crystal; symmetry; case; functional; EA [eV]
Mg2Zn2Se3Te; Cm; (0 1 0) surface, t_film = 4.2 Å; HSE06; 2.9